First-principles data

With DFT-r2SCAN, we obtain for Sc₂Mg₃N₄ (P3̄m1) a volume of 11.9 A^3/atom. Calculations on InCuGeSe₄ (I4̄) with DFT-HSE06 yield a calculated energy band gap of 1.74 eV. In experiments on InCuGeSe4 (tetragonal), the band gap is 1.26 eV. Calculations on Hf12InPbGe4C6 (P-6) with DFT-r2SCAN yield a calculated density of 11.87 g cm⁻³, an E_compound − E_competing phases of 52 meV/atom, an E_coh of 6.79 eV per atom and a density of states at the Fermi level of 0.29 per eV per atom. With DD-RSH-CAM, we obtain for V₂O₅ (P4/n) a calculated energy band gap of 3.72 eV. Experimentally, V2O5 (Pmmn) has a band gap of 2.24 eV (single crystal, semiconducting state). With DFT-r2SCAN, we obtain for NaSrWReO8 (I-4) a shear modulus G of 24 GPa and an elastic modulus of 63 GPa. Calculations on HfY₄N₅ (P3̄m1) with DFT-r2SCAN yield a formation enthalpy of -1.93 eV per atom. Calculations on Ga₃InSb₄ (P4̄3m) with r²SCAN+rVV10 yield a shear modulus G of 30 GPa and an elastic modulus of 77 GPa. Calculations on Ga₂Zn₃N₄ (P6₃/mmc) with DFT-r2SCAN yield a shear modulus G of 82 GPa and an elastic modulus of 212 GPa. Calculations on CuCo₂O₄H (P2₁/m) with DFT-r2SCAN yield a shear modulus G of 70 GPa and an elastic modulus of 183 GPa. Calculations on a (001)-oriented surface of Zn₂Ba₄O (I4/mmm) with DFT-r2SCAN (remark: on (001), N next to Ba, H to Ba and Zn) yield a r²SCAN barrier height ΔE‡ for dissociating adsorbed NH₃ of 0.97 eV, a r2SCAN activation energy for NH₃ dissociation from the gas phase of 0.40 eV and a DFT-r2SCAN transition-state energy for bond cleavage in NH₃ of 0.4 eV. With DFT-r2SCAN, we obtain for RuNi₂V₅ (P4̄m2) a volume of 12.5 A^3/atom. Calculations on Ti₄Ga₂NaKO₁₂ (P2₁/m) with DFT-r2SCAN yield an incompressibility of 75 GPa. With DFT-r2SCAN, we obtain for Ba3CaMgSi2N6 (P-1) a volume of 16.7 A^3/atom. Calculations on Pd₂Ba₃ (C2/m) with DFT-r2SCAN yield a volume of 37.9 A^3/atom. With DFT-r2SCAN, we obtain for a (211)-oriented surface of CoSr₂GeO₆ (P4/mmm) a γ_surf of 0.95 J/m². Calculations on Al₂OsRu₂Ti (P3̄m1) with SCAN yield a calculated density of 10.10 g cm⁻³ and a density of states at the Fermi level of 0.68 per eV per atom.